Simulation summary

formula & space group & functional & electronic density of states near the Fermi level (within about 0.2 eV) [states/eV per atom] \\
\hline
Ge2CdBi2 & I4/mmm & DFT-LDA & 0.424 \\